Calculated properties

At the HISS level, an interface-adjacent O vacancy for o-HfO2(100) on a-Al2O3 (0.7 Å into the amorphous Al2O3 from interface 1, total charge 0, reaction: the O vacancy + H2 → 2 H on its cations) (remark: one path at one site in one model; may include a change elsewhere in the stack; not checked against measurements) shows an EFS − E(site⁰) − E(H2, gas) of -1.33 eV.